Task: estimate the G0W0 from r2SCAN + r2SCAN+rVV10 relaxation energies result for a Be substitutional on W (BeW) in 2H-WSe2 (remark: a lower state may be missing; a doubtful quasiparticle; not converged with the cell's size; not checked against measurements).
Answer: transition level above valence band (-1/-2) 1.04 eV

Q: What does PBEsol ΔSCF on r2SCAN geometries give for Hf on In's site next to a vacancy of Zn in InGaZnO4 (P2/m) (Ga and Zn ordered in rows, charge -1, on the In site with 6 O at 2.17 to 2.23 Å, atom: O with 2 Ga at 1.83 Å and 1 Zn at 2.13 Å, 2.1 Å from the defect) (remark: such values missed their lab check)?
A: The core-level O 1s binding-energy shift (relative to the same site in the perfect crystal) is -1.11 eV and the core-level O 1s binding-energy shift (relative to the mean over O's sites in the perfect crystal) is -0.85 eV.

Task: estimate the LAK on r2SCAN geometries result for an In atom (bonded to 5 O and 1 H; to 5 O without the defect; 1.95 Å from the defect) at an O vacancy holding two H (charge 0; as two H on metals; the missing O was bonded to 3 In and 1 Zn; nearest metals In at 2.1 Å, In at 2.2 Å, Zn at 2.3 Å, In at 3.1 Å and In at 3.2 Å) in amorphous InGaZnO_x (In/Ga/Zn molar ratio 10/1/1) (remark: such values missed their lab check, which had only other elements; a learned potential made the glass).
Answer: quadrupole coupling C_Q of ¹¹⁵In -183 MHz

Q: What does r2SCAN ΔSCF on HSE06 geometries give for a Si atom (bonded to 1 O at 1.64 Å and 3 Si at 2.38 to 2.47 Å; 1.3 Å from the defect's centre; 0.2 Å into the Si from the Si/SiO2 interface at the channel's lower face) at an O vacancy (charge 0; 0.9 Å into the amorphous SiO2 from the Si/SiO2 interface at the channel's lower face) in a stack of HfO2/SiO2 on Si(001) (remark: atoms' shifts narrowly missed their lab check; one small model of the interface; the frozen core made Si's shifts 12% too large in test molecules)?
A: The core-level Si 2p binding-energy shift (relative to the mean line inside the Si without the defect) is 1.15 eV.

Task: estimate the harmonic transition-state theory on RPBE//rev-vdW-DF2 result for BF3(a) → BF2(a) + F(a) on the Ir(211) facet.
Answer: log10 of the backward rate constant in s⁻¹ (300 °C, per site at unit coverages) 9.8 and log10 of the reaction probability per collision from the gas (300 °C) -8.5

Q: What does rev-vdW-DF2//r2SCAN+rVV10 give for RuO4 adsorbate on a hydroxylated monoclinic HfO2(-111) surface with terminal and bridging OH coverages of 2.3 and 2.3 per nm², respectively (coverage 0.76 per nm², intact) (remark: not checked against measurements)?
A: The adsorption energy (negative if bound) is -1.07 eV.

Q: What does optB88-vdW//rev-vdW-DF2 give for the surface dissociation step AlCl3I* + * → AlCl3* + I* on Al/Sc-terminated Al3Sc(111) (remark: the same calculation in rev-vdW-DF2 missed its lab check)?
A: The activation barrier from the adsorbed reactant is 0.20 eV.

Task: estimate the RPBE//rev-vdW-DF2 result for N(CH3)3 transfer from adsorbed Al(N(CH3)3) to the Ni(111) surface leaving a bare Al adatom.
Answer: activation barrier from the adsorbed reactant 1.01 eV